Within DFT (LDA), the ZrSSe-on-SnSe₂ bilayer, with the ZrSSe layer ordered Se-Zr-S upward, going from AbC AbC to AbC BcA stacking by sliding (site letters run upward, cations lowercase and anions uppercase, layers constrained to equal in-plane lattice constants) (remark: not checked against measurements) is found to have a maximum restoring shear stress for interlayer sliding away from AbC AbC stacking of 527 MPa.
Within DFT (LDA), a bilayer of GaSe-type Ga2SSe (S-Ga-Ga-Se from the bottom) on H-MoTe2 sliding from AbA BaaB to AbA CbbC stacking (site letters run upward, cations lowercase and anions uppercase, layers constrained to equal in-plane lattice constants) (remark: not checked against measurements) is found to have a peak interlayer shear stress (out of AbA BaaB stacking) of 474 MPa.
Within DFT (LDA), a bilayer of GaSe-type GaInTe2 (Te-Ga-In-Te from the bottom) sliding from AbbA BccB to AbbA CaaC stacking (stacking listed bottom to top, anions in uppercase) (remark: not checked against measurements) is found to have a peak interlayer shear stress (out of AbbA BccB stacking) of 419 MPa.
a parallel bilayer of WS2 sliding from AbA BcB to AbA CaC stacking (at -2% biaxial strain, sites lettered from the bottom, anions in capitals) was studied in rev-vdW-DF2 (remark: not checked against measurements), where its max. interlayer shear stress equals 477 MPa.